Computed values

DD-PBE0 on HSE06 geometries run on periclase (magnesium oxide), Al_{Mg}-Ti_{Mg} pair, charge 0, spin 3/2, about C2v symmetry, nucleus: Mg with 6 O at 2.09 to 2.33 Å, 2.95 Å from the atom with the most spin, mean of 2 alike (remark: the isotropic part lacks core polarization) finished: ²⁵Mg Fermi contact term a_iso = -1.29 MHz, axial component b of the ²⁵Mg hyperfine tensor (A∥ = A_iso + 2b) = -0.28 MHz